Calculated properties

## aqueous [Pt(C3H4N2)2(H2O)2]²⁺, square planar, singlet, ligand bound by 2 ring N, protonated at ring N ×2; ligand, in any protonation state: imidazole
B3LYP-D4/C-PCM with 12 explicit outer waters results
mean length of the bonds between Pt and the ligand's endocyclic N: 1.996 Å
average Pt–O distance to the coordinated water molecules: 2.075 Å
number of solute–outer water hydrogen bonds with the solute as donor: 6
number of H-bonds accepted from outer-shell waters: 1